| Compound | Case | Theory | Remark | ¹⁷O NMR quadrupolar coupling parameter C_Q [MHz] |
|---|---|---|---|---|
| amorphous InGaZnO₄ with a low mass density of 5.53 g cm⁻³ | O atom (bonded to 3 In; 3.50 Å from the defect) at interstitial H (charge +1; as a hydroxyl; nearest metals In at 2.7 Å, In at 2.7 Å, Ga at 2.9 Å, In at 3.6 Å and Ga at 4.0 Å) | HSE06 on r2SCAN geometries | such values missed their lab check; a learned potential made the glass | 5.79 |